DFT results

WC run on SnGeSi4O12 (C2) (remark: doubtful: it includes the strain energy of another functional's geometry) finished: energy of mixing from GeSi2O6 and SnSi2O6 in the C2 structure = 2.703 meV/atom